Computed values

N on the clean (-111) surface of monoclinic HfO2, surface coverage 0.76 /nm²; ωB97M-V//r2SCAN+rVV10 (remark: not checked against measurements; a bond of the surface opens); adsorption energy (negative if bound): -1.81 eV; adsorption energy (against half a free N2 molecule): 3.19 eV
atomic O adsorbed on bare bixbyite Y2O3(111), surface coverage 0.52 /nm²; rev-vdW-DF2//r2SCAN+rVV10 (remark: not checked against measurements); adsorption energy (negative if bound): -3.25 eV; adsorption energy (against half a free O2 molecule): -0.17 eV